First-principles data

According to r2SCAN meta-GGA, a freestanding 1.28-nm-thick (100)-oriented thin film of NiSi (nickel monosilicide) in Pnma (atomic layers: 20, termination: Si on Ni (both surfaces), as-cut outer layer spacing: 0.87 Å, adsorbate: H (ordered, top surface), coverage: 5.4 atoms/nm², temperature: 300 K, current direction: [001]) (remark: not checked against measurements) has a ballistic-limit G/W of 4.38 G₀/nm, a G_ballistic/A of 0.265 ×10¹⁵ S/m², a ballistic conductance per unit area relative to bulk of 0.528, a bulk-normalized conductivity (CRTA, same τ as bulk) of 0.331 and a ballistic conductance normalised by that of the bare film for the same transport direction of 0.694.

According to r2SCAN-D4/SMD//B3LYP-D4 with no outer waters, the aqueous conversion of [Ba(C4H4O6)(OH)(H2O)5]⁻ (distorted dodecahedral, singlet, ligand bound by 2 carboxyl O, protonated at alcohol O ×2) to [Ba(C4H4O6)(OH)(H2O)6]⁻ (tricapped trigonal prismatic, singlet, ligand bound by 2 alcohol OH, protonated at coordinated alcohol O ×2) (balanced by liquid water; ligand, in any protonation state: L-tartrate) (remark: not checked against measurements) has a Gibbs energy change under standard-state conditions at 25 °C of 23.5 kJ/mol.

According to r2SCAN ΔSCF on r2SCAN+rVV10 geometries, a surface Ta atom (bonded to H and 10 Ta, and to 2 Si of the adsorbate; 0.1 Å above the adsorbate-free surface's top heavy atom) beside reacted trisilylamine (split into H3NSi3 (on Ta) and 6 × H (on Ta)) on bare Ta(110) (coverage 0.81 per nm²) (remark: its lab check passed, but had no case like this; other products may be lower) has a Ta 4f7/2 core-level binding energy relative to EF (calibrated against one experimental peak) of 21.98 eV, a ΔEB(Ta 4f7/2) relative to the substrate line of 0.42 eV, an initial-state part of BE(Ta 4f7/2) − BE(substrate Ta 4f7/2) of 0.41 eV and a screening component of the substrate-referenced tantalum 4f7/2 binding-energy shift of 0.01 eV.

At the transition-state theory on r2SCAN+rVV10 level, one H2 molecule in amorphous GeSe (remark: not checked against measurements; a learned potential made the glass; uncertain by an order of magnitude or more; a real film may be far more permeable; in some cells the top is approximate, as no saddle converged, or a lower path may be missing) shows a 5-cell median of log₁₀ permeability at 25 °C in the dilute limit, with permeability in mol·m/(m²·s·Pa) of -26.6, a 5-cell median of log₁₀ permeability at 200 °C in the dilute limit, with permeability in mol·m/(m²·s·Pa) of -21.5 and a 5-cell median of log₁₀ permeability at 400 °C in the dilute limit, with permeability in mol·m/(m²·s·Pa) of -18.8.

According to HSE06 hybrid DFT, the point defect Pt_i in cubic scandia in Ia-3 (remark: a lower state may be missing; the guest may have taken a host atom's site; spin-orbit coupling matters here, and is left out; less sure for a partly filled d or f shell; the host's gap may be too narrow; this method missed its lab check) has a charge-state transition level (0/-2) referenced to the VBM of 4.58 eV and a charge-state transition level (0/-2) under the CBM of 1.13 eV.

At the r2SCAN+rVV10 level, an isolated slab with 6 metal-atom layers built from bulk P21/c Hf0.5Zr0.5O2 in the (001) orientation (Hf and Zr in alternate planes, 2×1 cell, bare, doped with 1 Ce for Hf per 53 Å² cell, dopants in the middle layers) (remark: not checked against measurements) shows a mean Ce ECoN of 6.4, an average bond length d_avg at the Ce site of 2.268 Å, a mean QTAIM charge of Ce of 2.38 e and an average change in bond vectors far from the dopants of 0.07 Å.

At the LAK on r2SCAN geometries level, an O atom (neighbours Ga at 1.91 Å (which has 4 O), In at 2.08 Å (4 O), In at 2.22 Å (5 O), In at 2.38 Å (6 O); 2.84 Å from the defect) at an O vacancy holding one H (charge +1; as H on metal; the missing O was bonded to 4 In; nearest metals In at 2.1 Å, In at 2.2 Å, In at 2.6 Å, In at 2.6 Å and In at 3.7 Å) in amorphous In-Ga-Zn oxide (In:Ga:Zn = 3:1:1) (remark: such values missed their lab check; a learned potential made the glass) shows a ¹⁷O quadrupole coupling constant (C_Q) of -2.57 MHz and an asymmetry ηQ of the quadrupole coupling tensor of 0.64.

At the r2SCAN meta-GGA level, Ti,C-codoped wurtzite Al0.67Sc0.33N with 8.33% of the cation sites occupied by Ti and 8.33% of the anion sites by C (fully relaxed, one Al28Sc16Ti4C4N44 SQS, uniform switching through the layered hexagonal (P6_3/mmc) structure) (remark: the same calculation in r2SCAN+rVV10 missed its lab check; real films switch at far lower fields) shows an intrinsic Ec from the steepest slope of the path (forward) of 10.7 MV/cm and an intrinsic coercive field from the maximum slope of the switching path, backward of 7.9 MV/cm.

According to r2SCAN ΔSCF, the Pt_Si–Sn_Si complex in Si (silicon) (charge +2, atom: Sn with 3 Si at 2.55 to 2.56 Å and 1 Pt at 2.59 Å, part of the defect) (remark: such values missed their lab check, which had only other elements; one k-point can split like atoms by about 0.3 eV) has a Sn 3d BE shift due to initial-state effects, relative to the Sn-on-Si defect at q = 0 of 0.91 eV.

According to LAK on r2SCAN geometries, an In atom (bonded to 6 O at 2.11 to 2.51 Å) in amorphous indium zinc oxide with an atomic In:Zn ratio of 2:1 (quenched sample no. 7, free of defects) (remark: such values missed their lab check, which had only other elements; a learned potential made the glass; the sign means little, as η is near 1) has a ¹¹⁵In quadrupole coupling C_Q (eQV_zz/h) of 148 MHz.

According to ωB97X-D3(BJ), the exchange reaction AlH2F(g) + BH3(g) → AlH3(g) + BH2F(g) has a r_Al–H (new bond in product 1) of 1.59 Å, a Mayer bond order of the new Al-H bond in the first product of 0.95, a Hirshfeld charge of Al in the first product of 0.49 e, a r(B–F) for the bond formed in the second product of 1.32 Å, a BO_Mayer(B–F) of the new bond in product 2 of 1.21 and a Hirshfeld partial charge q(B) in the second product of 0.26 e.

At the r2SCAN meta-GGA level, the recoil ejection of MoS from the surface of initially bare Mo(100), then modified (added S: 7.6 per nm²) (kick along the outward normal to the group MoS as a whole with ligands that it shared with its neighbours, which has 9 Mo-Mo, 3 Mo-S and 4 S-Mo bonds to the surface and whose Mo lies 1.25 Å below the highest atom, 0.79 nm² cell at 0 K) shows a mean partial charge from Bader analysis on the molybdenum attached to it before momentum transfer of 0.30 e and a mean partial charge from Bader analysis on the sulfur attached to it before momentum transfer of -0.82 e.

According to HSE06 hybrid DFT, the point defect Re_Al in luzonite-type Ga3AlAs4 (alloy with an ordered atomic arrangement) has a ZPL energy for electron capture by the +1 charge state of 1.30 eV, a Franck-Condon shift dFC for capture of an electron by a center of charge +1 of 0.07 eV, a vertical emission energy for radiative electron capture by the +1 state of 1.22 eV and a full width at half maximum of the emission band at 300 K for electron capture at charge +1 of 0.14 eV.

According to B3LYP-D4/C-PCM, Ge-O bond cleavage in Ge(OH)3-OGe(OH)3 by (COOH)2(aq), with Ge(OH)3-OGe(OH)3 as a model cluster for GeO2 (3 additional explicit water molecules, 1 M etchant, associative mechanism) (remark: this method missed its lab check) has an increase in Gibbs energy at 25 °C across the pair of points setting the barrier in ωB97M-V of 34.8 kJ/mol.

According to DFT (PBEsol), ZrO2, polar orthorhombic phase (Pca21) ((011)-oriented layer strained biaxially by 0%, whole-crystal polarization flip in which oxygen goes through the planes of metal atoms, by way of Pbcm) (remark: the same calculation in r2SCAN+rVV10 missed its lab check; real films switch at far lower fields) has an intrinsic Ec from the steepest slope of the path (forward) of 14.7 MV/cm and an intrinsic coercive field from the maximum slope of the switching path, backward of 14.7 MV/cm.

At the r2SCAN+rVV10 level, a free-standing (0001) film of 7 cation layers cut from wurtzite (P63mc) ZnO (2×2 cell, with 2 × (OH⁻ added on the positive face and H⁺ added on the negative face), doped with 2 N for O and 1 O vacancy per 36 Å² cell, dopants in the outermost cation layer at the polarization's positive face) (remark: not checked against measurements) shows a reaction energy for N doping by NH3 with H2O given off of 1.196 eV per N.

At the DD-PBE0 on HSE06 geometries level, the Fe_Ga–Li_Ga complex in β-gallium(III) oxide in C2/m (charge 0, spin 5/2, on the Ga site with 4 O at a mean 1.84 Å and the Ga site with 6 O at a mean 2.00 Å, about C1 symmetry, nucleus: Fe with 6 O at 1.73 to 2.11 Å, part of the defect and with the most spin) shows a spin density integrated over the atom's Voronoi cell of 3.575 electrons.

According to r2SCAN+rVV10, the band of the bend of OH bonded to Si (mixed with the Si-O stretch of OH bonded to Si; motion of the slab's own bonds; one mode per cell) at the reacting site before the step O-H* + MoO2Cl2 → O-MoO2Cl* + HCl on Si0.5Ge0.5(100) in which the dimer Si carries OH and the dimer Ge carries H, alternating sides along the row (1.2 nm² surface cell) (remark: one random arrangement of the alloy) has a portion of the band attributable to the stated motion of 42 %.

According to r2SCAN+rVV10, a loss peak (mostly the O-H stretch of weakly hydrogen-bonded OH bonded to Si; the lower in wavenumber of 2 such) in the infrared difference spectrum (after less before, reacting groups only, field normal to the surface, 20 cm-1 line width) of the step O-H* + HfCp2Me2 → O-Hf(C5H5)2Me* + CH4 on hydroxylated (101) face of α-cristobalite SiO2 with 4.9 OH nm⁻² present as single silanols (1.6 nm² surface cell) (remark: such values missed their lab check in r2SCAN+rVV10; the product may have lower forms) has a harmonic vibrational wavenumber ν̃ of 3696 cm-1.

At the HSE06 hybrid DFT level, the Ge_Al–Ge_Al complex in AlN (aluminum nitride) (charge +1, spin 1/2, about Cs symmetry, nucleus: Al with 4 N at 1.88 to 1.90 Å, 6.23 Å from the atom with the most spin, mean of 2 alike) (remark: this charge is never the stable one; rough, as it's sensitive to the k-mesh; the isotropic part lacks core polarization) shows an a_iso(²⁷Al) of 13.0 MHz and a ²⁷Al anisotropic hyperfine constant b (A∥ = a + 2b) of 0.25 MHz.

At the r2SCAN with semicore states level, a Zn atom (bonded to 4 O at 1.94 to 2.11 Å) in amorphous In-Ga-Zn-O (In:Ga:Zn = 1:3:6) (quenched sample no. 8, free of defects) (remark: such values missed their lab check; a learned potential made the glass) shows a ⁶⁷Zn quadrupolar coupling constant C_Q of -25.7 MHz.

At the r2SCAN+rVV10//rev-vdW-DF2 level, C2H6(a) → 2 CH3(a) over Rh(100) (remark: the same calculation in rev-vdW-DF2 missed its lab check) shows an ETS − EIS, with the adsorbed reactant as initial state of 1.63 eV and an apparent activation energy relative to the gas-phase reactant of 1.21 eV.

According to r2SCAN meta-GGA, off-center B on the Nb site in NbSi2 (niobium disilicide) in P6222 (remark: not checked against measurements; only metastable, as the same atoms are lower as a pair) has a defect formation energy relative to the lowest-energy B site at the Si-rich limit where a native defect becomes spontaneous of 1.18 eV.

At the r2SCAN ΔSCF level, the Al_Zr–Y_Hf complex in HfZrO4 (HZO) in Pc (polar orthorhombic phase, Hf and Zr in alternate (001) planes, charge 0, atom: Y with 8 O at 2.18 to 3.01 Å, part of the defect) (remark: such values missed their lab check, which had only other elements) shows a ΔEB(Y 3d) relative to Y_Hf (q = -1) of 0.35 eV, an Y 3d BE shift due to initial-state effects, relative to the Y-on-Hf defect at q = -1 of 0.34 eV and a core-hole screening contribution to the Y 3d binding-energy shift with respect to substitutional Y_Hf with charge -1 of 0.01 eV.